Relaxed structures from a DFT study of S on Zn's site at the perfect screw dislocation in ZnS (F-43m)

They can include metastable forms and reference structures, such as a clean host or a free molecule. Learned potentials proposed many of the starting structures, and made any amorphous part.

The defect in the dipole's cell (S289Zn287), relaxed in r2SCAN:
576
Lattice="20.1315 -18.6379 1.9058 19.5898 18.6379 -1.9058 0 0 15.2456" pbc="T T T"
S 18.268 8.832 -0.679
Zn 13.943 9.667 -0.707
Zn 27.166 9.736 -0.733
Zn 24.971 6.633 -0.64
S 24.961 8.963 -0.569
S 13.949 11.99 -0.648
S 22.78 5.83 -0.505
Zn 18.395 6.451 -0.522
Zn 16.139 12.777 -0.449
Zn 22.764 12.859 -0.382
S 20.54 12.264 -0.343
S 16.103 15.098 -0.19
S 22.711 15.196 -0.192
Zn 18.282 15.917 -0.131
S 1.879 -0.372 0.171
Zn 4.06 0.43 0.222
S 34.988 -0.454 0.338
Zn 37.172 0.363 0.251
Zn 11.917 -2.746 0.402
S 8.47 -0.352 0.413
S 4.032 2.755 0.446
S 29.671 -3.43 0.538
Zn 32.724 3.45 0.642
Zn 6.222 3.539 0.619
Zn 30.496 0.356 0.749
S 6.228 5.867 0.664
Zn 29.656 -5.762 0.769
S 30.516 2.683 0.845
S 32.71 5.787 0.791
Zn 8.436 6.613 0.881
Zn 10.634 9.722 0.937
Zn 28.289 6.613 1.03
Zn 9.787 -5.767 1.134
S 10.659 2.683 1.063
S 12.863 5.788 1.11
S 28.29 8.949 1.139
Zn 10.636 0.354 1.159
S 15.107 8.889 1.189
S 7.585 -6.562 1.318
Zn 12.868 3.448 1.264
Zn 26.081 3.537 1.294
S 26.084 5.864 1.252
Zn 15.068 6.551 1.272
S 9.807 -3.433 1.366
S 17.291 2.68 1.437
S 19.508 5.803 1.391
Zn 21.708 6.679 1.423
S 21.712 8.934 1.44
Zn 17.299 9.696 1.392
Zn 23.83 9.708 1.391
Zn 31.783 -2.74 1.501
S 28.331 -0.351 1.496
S 23.897 2.734 1.467
Zn 19.49 3.472 1.493
S 17.263 12.011 1.451
S 23.877 12.063 1.479
Zn 5.303 -2.648 1.646
S 15.13 -0.458 1.566
Zn 19.442 12.855 1.592
S 21.741 -0.394 1.736
Zn 17.317 0.348 1.653
Zn 23.923 0.412 1.687
Zn 21.581 15.949 1.742
S 19.383 15.178 1.776
S 19.663 -3.515 2.057
Zn 15.256 -2.764 2.074
Zn 21.848 -2.711 2.075
S 38.298 -0.403 2.126
S 5.175 -0.343 2.111
Zn 0.764 0.397 2.099
S 26.285 -3.454 2.218
Zn 19.747 -15.152 2.324
S 17.517 -6.637 2.347
Zn 19.707 -5.841 2.286
S 13.085 -3.556 2.313
Zn 28.453 -2.621 2.29
Zn 33.843 0.315 2.293
Zn 7.346 0.457 2.322
S 17.553 -15.946 2.371
S 19.743 -12.821 2.43
Zn 21.939 -12.027 2.441
S 21.941 -9.695 2.424
Zn 17.522 -8.967 2.448
S 24.134 -6.573 2.354
Zn 15.324 -12.08 2.536
Zn 24.139 -8.905 2.488
Zn 26.335 -5.79 2.464
S 31.667 -0.518 2.502
S 33.829 2.656 2.515
S 7.341 2.775 2.536
S 15.325 -9.749 2.582
Zn 13.104 -5.871 2.556
S 28.564 -9.69 2.674
S 30.766 -6.582 2.72
Zn 31.605 6.585 2.724
Zn 29.399 3.484 2.796
S 9.55 5.822 2.814
Zn 10.901 -8.918 2.869
Zn 9.544 3.486 2.924
S 29.402 5.819 2.905
S 11.761 8.92 2.862
S 10.902 -6.582 2.992
Zn 11.754 6.584 2.989
Zn 13.972 9.66 3.089
Zn 27.207 9.746 3.084
Zn 32.968 -5.867 3.152
S 11.808 -0.517 3.215
S 13.974 2.655 3.201
S 27.197 2.765 3.187
S 16.174 5.781 3.191
Zn 24.98 6.64 3.18
S 25.024 8.966 3.248
S 13.954 11.987 3.158
Zn 6.474 -5.787 3.264
Zn 16.173 3.445 3.321
S 22.801 5.815 3.301
Zn 18.373 6.574 3.271
S 18.402 8.906 3.257
Zn 20.64 9.683 3.278
S 32.948 -3.554 3.399
Zn 8.594 -2.618 3.428
Zn 13.984 0.312 3.422
Zn 27.199 0.448 3.399
S 20.599 2.705 3.409
Zn 22.793 3.5 3.374
S 20.555 12.032 3.446
Zn 16.142 12.775 3.367
Zn 22.744 12.833 3.389
S 6.427 -3.445 3.501
Zn 35.12 -2.759 3.64
S 18.441 -0.422 3.589
S 25.032 -0.369 3.61
Zn 20.628 0.38 3.62
S 16.1 15.098 3.622
S 22.697 15.166 3.617
Zn 18.272 15.93 3.698
Zn 18.551 -2.739 3.941
S 16.371 -3.544 3.998
S 22.97 -3.482 4.011
S 1.881 -0.369 3.985
Zn 4.063 0.433 4.034
Zn 25.155 -2.673 4.077
S 34.99 -0.454 4.149
Zn 37.174 0.361 4.063
S 20.862 -15.913 4.217
S 20.821 -6.605 4.204
Zn 16.408 -5.867 4.25
Zn 23.015 -5.81 4.238
Zn 11.923 -2.74 4.213
S 8.473 -0.345 4.225
Zn 16.436 -15.185 4.299
Zn 23.053 -15.117 4.262
S 23.051 -12.787 4.349
Zn 18.63 -12.062 4.343
Zn 20.828 -8.936 4.322
S 29.671 -3.429 4.348
S 4.034 2.757 4.258
S 16.433 -12.852 4.425
S 18.632 -9.729 4.351
S 25.253 -9.67 4.41
S 27.456 -6.56 4.401
Zn 6.224 3.54 4.43
Zn 25.249 -12.002 4.462
Zn 14.217 -8.976 4.501
S 14.218 -6.649 4.45
Zn 32.725 3.451 4.453
S 6.229 5.869 4.475
Zn 27.458 -8.897 4.551
Zn 29.657 -5.761 4.579
Zn 30.496 0.357 4.56
S 32.711 5.788 4.603
S 12.011 -9.718 4.744
S 30.516 2.684 4.657
Zn 8.437 6.614 4.69
Zn 10.642 9.721 4.736
Zn 28.299 6.615 4.844
Zn 9.801 -5.758 4.947
S 10.659 2.685 4.874
S 12.856 5.786 4.923
Zn 10.638 0.356 4.971
S 15.064 8.887 5.015
S 28.309 8.949 4.963
S 7.604 -6.554 5.133
Zn 12.868 3.448 5.074
Zn 26.086 3.534 5.107
S 26.096 5.859 5.068
Zn 15.06 6.555 5.077
Zn 17.264 9.674 5.142
Zn 23.879 9.729 5.145
S 9.814 -3.425 5.179
S 17.289 2.681 5.249
S 19.483 5.811 5.186
Zn 21.686 6.61 5.183
S 21.687 8.937 5.223
Zn 31.782 -2.739 5.311
S 28.331 -0.35 5.307
S 23.902 2.73 5.281
Zn 19.484 3.48 5.296
S 17.249 12.003 5.266
S 23.865 12.066 5.276
Zn 19.442 12.807 5.343
S 15.13 -0.457 5.378
Zn 5.292 -2.664 5.453
S 21.743 -0.394 5.548
Zn 17.317 0.35 5.464
Zn 23.925 0.411 5.501
Zn 21.575 15.937 5.549
S 19.389 15.135 5.571
S 19.664 -3.514 5.868
Zn 15.259 -2.762 5.886
Zn 21.849 -2.711 5.887
S 5.169 -0.356 5.922
S 38.296 -0.397 5.945
Zn 0.766 0.397 5.912
S 26.286 -3.455 6.03
Zn 19.748 -15.152 6.136
Zn 19.708 -5.841 6.097
S 13.088 -3.554 6.125
Zn 28.453 -2.621 6.101
Zn 33.842 0.315 6.103
Zn 7.339 0.45 6.132
S 17.554 -15.947 6.182
S 19.743 -12.821 6.242
S 21.941 -9.695 6.234
S 17.518 -6.636 6.159
S 24.135 -6.573 6.165
Zn 15.324 -12.08 6.348
Zn 21.939 -12.028 6.253
Zn 17.523 -8.966 6.26
Zn 24.139 -8.906 6.298
Zn 26.336 -5.791 6.275
S 31.667 -0.518 6.313
S 33.829 2.656 6.326
S 7.337 2.769 6.347
S 15.326 -9.748 6.395
Zn 13.11 -5.869 6.369
S 28.57 -9.688 6.48
S 30.768 -6.582 6.528
Zn 31.608 6.585 6.538
Zn 29.401 3.484 6.609
S 9.542 5.817 6.626
Zn 10.915 -8.914 6.686
Zn 9.54 3.482 6.735
S 29.405 5.818 6.721
S 11.738 8.917 6.676
S 10.909 -6.579 6.807
Zn 11.746 6.582 6.799
Zn 13.943 9.663 6.901
Zn 27.192 9.742 6.887
Zn 32.97 -5.87 6.958
S 11.806 -0.518 7.027
S 13.971 2.653 7.012
S 27.2 2.764 7.001
S 16.166 5.78 7
Zn 24.982 6.634 6.98
S 24.991 8.965 7.041
S 13.947 11.989 6.97
Zn 6.473 -5.788 7.066
Zn 16.169 3.445 7.13
S 22.788 5.834 7.091
Zn 18.365 6.573 7.075
S 18.36 8.906 7.055
Zn 20.554 9.711 7.087
S 32.945 -3.556 7.208
Zn 8.59 -2.62 7.239
Zn 13.983 0.31 7.234
Zn 27.201 0.447 7.212
S 20.596 2.71 7.215
Zn 22.788 3.507 7.174
S 20.546 12.04 7.239
Zn 16.137 12.777 7.171
Zn 22.742 12.831 7.197
S 6.422 -3.449 7.311
Zn 35.115 -2.758 7.45
S 18.442 -0.421 7.4
S 25.034 -0.371 7.422
Zn 20.628 0.382 7.428
S 16.097 15.099 7.43
S 22.694 15.162 7.427
Zn 18.276 15.911 7.492
S 16.372 -3.544 7.81
S 22.971 -3.484 7.822
Zn 18.552 -2.739 7.752
S 1.878 -0.381 7.795
Zn 4.059 0.425 7.844
Zn 25.157 -2.675 7.889
Zn 37.17 0.364 7.879
S 20.862 -15.914 8.029
S 20.822 -6.606 8.016
Zn 23.016 -5.812 8.05
Zn 11.92 -2.743 8.024
S 34.987 -0.454 7.96
S 8.469 -0.349 8.036
Zn 16.436 -15.186 8.11
Zn 23.053 -15.118 8.073
Zn 20.829 -8.937 8.134
Zn 16.41 -5.867 8.062
S 4.03 2.75 8.07
S 16.433 -12.852 8.237
S 23.051 -12.788 8.161
Zn 18.631 -12.062 8.155
S 18.634 -9.73 8.163
S 25.254 -9.67 8.22
S 27.456 -6.561 8.212
S 29.669 -3.43 8.159
Zn 6.22 3.536 8.241
Zn 25.249 -12.002 8.272
Zn 14.22 -8.976 8.316
S 14.22 -6.649 8.264
Zn 32.725 3.45 8.264
S 6.225 5.864 8.287
Zn 27.458 -8.898 8.358
Zn 29.658 -5.763 8.388
Zn 30.496 0.356 8.371
S 32.712 5.786 8.415
S 30.517 2.683 8.469
Zn 8.432 6.61 8.502
Zn 10.623 9.721 8.547
S 12.014 -9.718 8.565
S 10.655 2.681 8.685
S 12.848 5.782 8.733
Zn 28.293 6.614 8.655
Zn 9.795 -5.762 8.757
Zn 10.634 0.352 8.782
S 15.038 8.885 8.824
S 28.282 8.949 8.776
S 7.594 -6.558 8.941
Zn 12.863 3.444 8.884
Zn 26.085 3.535 8.917
S 26.085 5.864 8.877
Zn 15.05 6.553 8.883
Zn 17.228 9.677 8.934
Zn 23.868 9.737 8.947
S 9.809 -3.429 8.99
S 19.473 5.804 8.992
Zn 21.668 6.598 8.985
S 21.675 8.93 8.965
Zn 31.78 -2.74 9.121
S 28.331 -0.352 9.12
S 17.285 2.677 9.059
S 23.898 2.735 9.082
Zn 19.479 3.471 9.104
S 17.242 12.005 9.075
S 23.858 12.067 9.086
Zn 19.432 12.813 9.149
S 15.128 -0.46 9.189
Zn 5.289 -2.667 9.264
Zn 17.314 0.345 9.274
Zn 23.924 0.412 9.309
S 21.743 -0.395 9.355
S 19.387 15.137 9.376
Zn 21.575 15.935 9.362
S 19.665 -3.515 9.679
Zn 15.255 -2.766 9.696
Zn 21.85 -2.713 9.697
S 5.166 -0.36 9.733
Zn 0.763 0.392 9.723
S 26.286 -3.455 9.843
S 38.297 -0.41 9.75
Zn 19.748 -15.153 9.948
Zn 19.709 -5.841 9.909
S 13.083 -3.558 9.936
Zn 28.454 -2.622 9.914
Zn 33.839 0.316 9.914
Zn 7.336 0.446 9.944
S 17.553 -15.946 9.995
S 21.943 -9.696 10.046
S 17.519 -6.637 9.971
S 24.135 -6.574 9.977
S 19.743 -12.822 10.054
Zn 21.939 -12.028 10.064
Zn 17.525 -8.967 10.072
Zn 24.141 -8.907 10.11
Zn 26.337 -5.792 10.087
S 31.665 -0.518 10.125
S 33.829 2.657 10.137
Zn 15.325 -12.08 10.159
S 15.328 -9.749 10.208
Zn 13.103 -5.873 10.18
S 7.333 2.765 10.159
S 28.556 -9.692 10.292
S 30.763 -6.582 10.34
Zn 31.605 6.582 10.348
Zn 29.399 3.482 10.42
S 9.538 5.814 10.438
Zn 10.897 -8.919 10.499
Zn 9.536 3.478 10.546
S 29.401 5.816 10.529
S 11.717 8.914 10.486
S 10.899 -6.583 10.618
Zn 11.741 6.578 10.611
Zn 13.911 9.667 10.701
Zn 27.162 9.737 10.707
Zn 32.965 -5.867 10.769
S 11.802 -0.523 10.838
S 13.966 2.648 10.823
S 27.196 2.764 10.811
S 16.156 5.772 10.808
Zn 24.976 6.629 10.796
S 18.332 8.897 10.839
Zn 20.509 9.723 10.801
S 13.943 11.992 10.781
Zn 6.47 -5.788 10.876
Zn 16.163 3.435 10.94
S 22.78 5.824 10.89
Zn 18.349 6.564 10.876
S 24.94 8.965 10.864
S 32.943 -3.554 11.019
Zn 8.587 -2.623 11.049
Zn 13.979 0.305 11.044
Zn 27.2 0.446 11.023
S 20.594 2.699 11.02
Zn 22.788 3.49 10.982
S 20.541 12.037 11.043
Zn 16.132 12.786 10.982
Zn 22.734 12.832 11.009
S 6.418 -3.451 11.123
S 18.439 -0.426 11.211
S 25.031 -0.366 11.234
Zn 20.627 0.371 11.238
S 16.095 15.106 11.238
S 22.692 15.16 11.241
Zn 35.112 -2.754 11.258
Zn 18.267 15.935 11.29
S 16.369 -3.547 11.621
S 22.97 -3.482 11.633
Zn 18.549 -2.744 11.563
S 1.877 -0.383 11.606
Zn 25.155 -2.672 11.7
Zn 4.058 0.424 11.657
Zn 37.168 0.368 11.679
S 20.861 -15.918 11.84
S 20.822 -6.605 11.828
Zn 11.916 -2.748 11.835
S 34.986 -0.451 11.77
S 8.467 -0.352 11.848
Zn 16.434 -15.182 11.92
Zn 23.052 -15.121 11.885
Zn 20.83 -8.936 11.945
Zn 16.406 -5.87 11.872
Zn 23.016 -5.811 11.861
S 4.03 2.749 11.881
S 16.433 -12.85 12.048
S 23.05 -12.791 11.973
Zn 18.631 -12.061 11.966
S 18.635 -9.729 11.975
S 25.252 -9.672 12.033
S 27.455 -6.562 12.025
S 29.67 -3.431 11.973
Zn 25.247 -12.004 12.085
Zn 14.214 -8.978 12.126
S 14.215 -6.651 12.074
Zn 32.724 3.449 12.076
Zn 6.22 3.535 12.054
S 6.225 5.863 12.099
Zn 27.456 -8.899 12.175
Zn 29.657 -5.764 12.202
Zn 30.496 0.355 12.182
S 32.711 5.786 12.226
S 30.516 2.682 12.28
Zn 8.432 6.61 12.315
S 12.007 -9.721 12.371
Zn 10.629 9.72 12.372
S 10.653 2.678 12.497
S 12.846 5.778 12.546
Zn 28.29 6.61 12.464
Zn 9.785 -5.769 12.57
Zn 10.633 0.35 12.594
S 14.997 8.877 12.621
S 28.278 8.946 12.578
Zn 12.861 3.44 12.696
Zn 26.08 3.532 12.728
S 26.082 5.861 12.686
Zn 15.048 6.545 12.692
S 21.616 8.824 12.663
Zn 17.157 9.7 12.672
S 7.579 -6.563 12.755
S 9.804 -3.435 12.8
S 19.459 5.768 12.789
Zn 21.671 6.47 12.828
Zn 23.865 9.743 12.811
Zn 31.782 -2.741 12.935
S 28.331 -0.351 12.931
S 17.276 2.666 12.87
S 23.891 2.74 12.899
Zn 19.474 3.432 12.914
S 17.243 12.01 12.883
S 23.834 12.064 12.909
S 15.123 -0.465 13
Zn 19.434 12.841 12.965
Zn 5.287 -2.668 13.078
Zn 17.31 0.335 13.087
Zn 23.921 0.416 13.122
S 21.741 -0.394 13.169
S 19.376 15.177 13.169
Zn 21.571 15.943 13.178
S 19.663 -3.515 13.491
Zn 15.252 -2.77 13.508
Zn 21.849 -2.712 13.509
S 5.166 -0.361 13.545
Zn 0.763 0.397 13.533
S 38.293 -0.391 13.554
Zn 19.707 -5.842 13.72
S 13.08 -3.56 13.747
S 26.285 -3.455 13.653
Zn 28.453 -2.621 13.725
Zn 33.842 0.314 13.727
S 17.552 -15.943 13.803
Zn 19.747 -15.152 13.757
S 17.517 -6.637 13.782
S 24.135 -6.573 13.789
Zn 7.337 0.446 13.757
S 19.743 -12.821 13.865
Zn 21.939 -12.028 13.875
S 21.942 -9.696 13.858
Zn 17.523 -8.967 13.883
Zn 24.14 -8.906 13.922
Zn 26.336 -5.791 13.899
S 31.666 -0.519 13.936
S 33.829 2.656 13.949
Zn 15.324 -12.08 13.971
S 15.325 -9.749 14.017
Zn 13.1 -5.875 13.991
S 7.335 2.766 13.971
S 28.56 -9.692 14.109
S 20.162 9.845 14.062
S 30.764 -6.584 14.155
Zn 29.398 3.482 14.23
Zn 31.604 6.582 14.159
Zn 10.893 -8.921 14.305
S 9.543 5.816 14.25
S 29.399 5.817 14.34
S 11.739 8.916 14.308
S 10.897 -6.586 14.427
Zn 9.539 3.48 14.359
Zn 11.747 6.581 14.425
Zn 32.966 -5.869 14.585
S 11.805 -0.521 14.649
S 13.968 2.65 14.635
S 27.195 2.765 14.622
S 16.168 5.776 14.62
Zn 6.457 -5.795 14.695
S 32.947 -3.556 14.834
Zn 27.199 0.447 14.833
S 20.593 2.703 14.84
Zn 16.166 3.432 14.757
Zn 22.786 3.503 14.81
S 6.417 -3.455 14.935
Zn 8.587 -2.627 14.861
Zn 13.981 0.306 14.858
S 18.44 -0.425 15.023
S 25.03 -0.367 15.043
Zn 35.118 -2.758 15.075
Zn 20.626 0.376 15.054
S 16.369 -3.546 15.432
S 22.969 -3.482 15.445
Zn 18.549 -2.742 15.375
Zn 25.155 -2.673 15.511
S 20.821 -6.605 15.639
S 20.861 -15.913 15.65
Zn 16.435 -15.185 15.733
Zn 23.052 -15.118 15.696
Zn 16.406 -5.869 15.684
Zn 23.015 -5.811 15.673
S 23.05 -12.788 15.784
Zn 18.63 -12.062 15.777
S 18.633 -9.73 15.786
S 25.252 -9.67 15.845
Zn 20.829 -8.936 15.756
S 27.455 -6.561 15.837
S 16.433 -12.852 15.86
Zn 25.248 -12.002 15.896
Zn 14.214 -8.978 15.935
S 14.215 -6.65 15.884
Zn 27.456 -8.898 15.987
S 12.007 -9.72 16.178
